{"compound": "amorphous InGaZnO4 (cooled at 270 K/ps)", "system": "Ga atom (neighbours O at 1.87, 1.90, 1.94 and 2.04 Å; H at 1.70 Å; nearest metal Ga at 3.04 Å; 1.7 Å from the defect) at an O vacancy holding two H (charge 0; as two H on metals; the missing O was bonded to 2 In and 2 Ga; nearest metals Ga at 1.8 Å, In at 2.1 Å, Ga at 2.4 Å, In at 2.5 Å and In at 3.6 Å)", "method": "HSE06 ΔSCF on r²SCAN geometries", "remark": "not checked against measurements; a learned potential made the glass", "core-level Ga 2p binding-energy shift (relative to its element's mean in the defect-free film) [eV]": 0.24}